ordered Hf0.5Zr0.5O2 in Pc, monoclinic, Mg(Hf)–W(Hf) pair, polar orthorhombic phase, Hf and Zr in alternate (001) planes, charge +1, spin 1/2, about C1 symmetry, nucleus: Mg with 6 O at 2.03 to 2.38 Å, part of the defect, 2.1 Å from the atom with the most spin / DD-PBE0 on HSE06 geometries (remark: the isotropic part lacks core polarization) / isotropic part of the ²⁵Mg hyperfine tensor 2.82 MHz / anisotropic ²⁵Mg hyperfine coupling constant b (A∥ = a + 2b) -0.25 MHz
rutile TiO2 in P4_2/mnm, tetragonal, Pd(Ti) center, charge -2, spin 1, about D2h symmetry, nucleus: Ti with 6 O at 1.86 to 2.00 Å, 3.57 Å from the atom with the most spin, mean of 4 alike / DD-PBE0 on HSE06 geometries (remark: not checked against measurements) / e²qQ/h of ⁴⁷Ti -28.1 MHz
fluorinated m-HfO2(001) with 7.6 bridging F/nm², surface Hf atom (bonded to 4 O and 2 F, and to Cl of the adsorbate; 1.1 Å below the adsorbate-free surface's top heavy atom) beside intact adsorbed TiCl4, surface coverage 0.95 nm⁻² / PBEsol ΔSCF on r2SCAN+rVV10 geometries (remark: its lab check passed, but had no case like this; one of several forms of this termination; the surface is metastable, as it has a lower form; its calibration, in a metal, may not carry over; less sure for a transition metal in a compound) / Hf 4f7/2 binding energy (referenced to the vacuum level of the adsorbate-free surface, calibrated to one measured line) 22.60 eV
amorphous indium gallium oxide with an atomic In:Ga ratio of 1:2, Ga atom (bonded to 4 O; 3.34 Å from the defect) at an O vacancy with two H 3.5 and 4.1 Å away (charge 0; as two H on metals; the missing O was bonded to 1 In and 2 Ga; the metals nearest to the vacant site are Ga at 2.0 Å, In at 2.0 Å, Ga at 2.3 Å, In at 3.0 Å and In at 3.5 Å) / r2SCAN meta-GGA (remark: such values missed their lab check; a learned potential made the glass) / NQCC C_Q for Ga-71 -13.1 MHz / EFG asymmetry parameter η 0.88
polar orthorhombic (Pca21) Hf0.5Zr0.5O2 with Y on 6.25% of the cation sites and Ta on 6.25% of the cation sites, (001) film at +2% biaxial strain, one quasi-random Hf14Zr14Y2Ta2O64 cell, uniform polarization reversal through the tetragonal structure / r2SCAN+rVV10 (remark: not checked against measurements; the tetragonal structure is no minimum here, so the path may pass by others) / energy difference between the reversed and initial states at fixed dopant positions -4.4 meV per formula unit / ½ΔP on switching, c-axis component 44.7 μC/cm²
H/Ge(111) at a coverage of one H on every top-layer Ge atom, etch step (*Ge)GeF3 + HF(g) + H2O(g) → *GeH + GeF4(g) + H2O(g) (HF breaking the last Ge-Ge back bond, with H2O as the proton's relay; once the site has reacted with 2 HF), periodic slab with a lateral area of 1.25 nm² / r2SCAN+rVV10 (remark: not checked against measurements; a better way to the gas may need less; may include the relief of strain in an etched pit; other bonds change too; the product probably lies well above its usual form) / energy cost of releasing both volatile products from the surface into the gas phase 1.07 eV
(101) surface of α-cristobalite SiO2 with 4.9 Q³ silanols/nm², band of the Si-O stretch of O bonded to Hf and Si (one mode per cell) at the reacting site after the step O-H* + HfCp2Me2 → O-Hf(C5H5)2Me* + CH4, lateral cell size 1.6 nm² / GGA-PBEsol (remark: such values missed their lab check in r2SCAN+rVV10; the product may have lower forms) / harmonic frequency 1013 cm^-1
amorphous indium zinc oxide with an atomic In:Zn ratio of 2:1, O atom (neighbours In at 2.07 Å (which has 5 O), In at 2.08 Å (6 O), In at 2.08 Å (5 O)), defect-free quenched configuration #5, spectral broadening 1 eV, measured ZnO peak used as the energy calibration standard / r2SCAN with half a core hole (remark: not checked against measurements; a learned potential made the glass) / O K-edge absorption cross section at the 1st of 4 peaks 0.95 Mb / O K-edge absorption cross section at the 2nd of 4 peaks 0.84 Mb / O K-edge absorption cross section at the 3rd of 4 peaks 0.87 Mb / σ_abs at the 4th of 4 O K-edge maxima 0.41 Mb